Simulation summary

compound & symmetry & system & functional & remark & result \\
\hline
cryolite-type Na$_{3}$InF$_{6}$ & - & - & r2SCAN+rVV10 & - & formation energy from the elements -3.0 eV atom⁻¹ \\
Zr$_{2}$N & #136 & - & the RPA on formation and cohesion (on r2SCAN's orbitals) & from hcp Zr & RPA formation energy -1.30 eV atom⁻¹ \\
SrZrO$_{3}$ & #62 & gap: G0W0 & G0W0@r2SCAN & - & minimum vertical gap from one-shot GW before the excitonic correction 5.93 eV \\
Zr$_{2}$CuGeSi$_{3}$ & #63 & O interstitial defect & r²SCAN & in a cell of 28 atoms & O binding energy (one added atom) 2.18 eV; change in cell volume induced by one extra oxygen atom 10.5 Å3 \\
beta-SeO$_{2}$ & #26 & - & r2SCAN+rVV10 & - & bulk modulus 31 GPa \\
Hf2Rh & Fd-3m & - & r²SCAN & - & bulk modulus 152 GPa \\
FeCo5Ge3 & P63/mcm & - & r²SCAN & - & mean atomic volume 12 Å³/atom \\
Sr2O(CN2) & R-3m & - & r²SCAN & - & bulk modulus 75 GPa \\
Ni$_{5}$SnAs & #123 & - & r²SCAN & - & total magnetic moment per atom 0.0 μB/atom \\
BaSiO3 & P-1 & - & r²SCAN & - & mean atomic volume 16 Å³/atom \\
ordered Na$_{0.8}$Li$_{0.2}$F & #71 & - & r²SCAN & - & mean atomic volume 11 Å³/atom \\
La3Ga5ZrO14 & P321 & - & r²SCAN & - & shear modulus μ 48 GPa; tensile modulus 128 GPa \\
BaCeAu4Ge4 & P4/mmm & - & r²SCAN & the magnetic order is undecided & total magnetic moment per atom 0.0 μB/atom \\
Mn$_{2}$B$_{3}$ & #63 & - & r²SCAN & - & mean atomic volume 8 Å³/atom \\
Ag$_{2}$SnSe$_{2}$S & #36 & - & r²SCAN & - & total magnetic moment per atom 0.0 μB/atom \\
antifluorite Mg$_{2}$Si & - & (111) facet & r²SCAN & - & E$_{vac}$ − E$_{VBM}$ (semilocal DFT) 3.24 eV; electron affinity χ from a semilocal functional 2.80 eV \\